Calculated properties

When CuLu₃Ru₂ (P4/mmm) is calculated with DFT-r2SCAN, the V_zz(Ru) is 2.94 ×10²¹ V/m², the quadrupole asymmetry parameter for ruthenium is 0.00, the absolute value of the nuclear quadrupole coupling constant of ruthenium is 32.7 MHz, the highest nuclear quadrupole resonance frequency of ruthenium is 9.82 MHz, the V_zz(Cu) is -3.11 ×10²¹ V/m² and the quadrupole asymmetry parameter for copper is 0.00.

When LuMnRbS₃ (Cmcm) is calculated with r²SCAN+rVV10 shifted to the HSE06 gap, the n(0) is 2.18, the high-frequency relative permittivity is 4.77, the refractive index at 589 nm is 2.29, the Δn(λ → ∞) is 0.190, the Δn at 589 nm is 0.248 and the Abbe number V_d is 14.

When F₆HgPTl (Cm) is calculated with r²SCAN shifted to the HSE06 gap + SOC, the n(0) is 1.89, the high-frequency relative permittivity is 3.59, the refractive index at 589 nm is 2.00, the Δn(λ → ∞) is 0.290, the Δn at 589 nm is 0.411 and the optical absorption edge at 1 μm⁻¹ (direct transitions only) is 3.36 eV.

We ran r²SCAN+U on V2P5O16 (P2/c) and found that its enthalpy of formation is -2.46 eV per atom.